Computed values

HSE06 gives TiRhCsS3 in P21/m a calculated bandgap energy of 0.00 eV.
r²SCAN predicts that AlZnAg in P3m1 has a second-order elastic constant C11 of 144 GPa, a second-order elastic constant C12 of 73.8 GPa, a second-order elastic constant C13 of 68.6 GPa, a second-order elastic constant C33 of 183 GPa, a second-order elastic constant C44 of 30.8 GPa and a second-order elastic constant C14 of -10.9 GPa.
r²SCAN gives RbF·H2O in Pnma a B/G of 2.49, a longitudinal speed of sound of 3.42 km s⁻¹, a transverse sound velocity of 1.75 km s⁻¹, an average acoustic velocity of 1.96 km s⁻¹, a Debye temp. of 243 K and a minimum lattice contribution to the thermal conductivity of 0.67 W/(m K).
r2SCAN+rVV10 shifted to the HSE06 gap gives C16H17IN2O3 in P-1 a refractive index at 589 nm in a direction 22° from the a axis of 1.54, a principal refractive index at 589 nm (axis inclined 49° to c) of 1.90 and a RI at 589 nm (vibration direction 30° from b) of 2.02.